Calculations on SnGeO4 (space group I4_1md) with r²SCAN (remark: no self-trapped carrier was found) yield an energy gain on self-trapping of an excess electron of 0.00 eV and a self-trapping energy EST of an electron polaron on a metal or metalloid atom of 0.00 eV.

With r²SCAN, we obtain for Y4BeBr5 (space group C2/m) a calculated E_gap of 0.00 eV.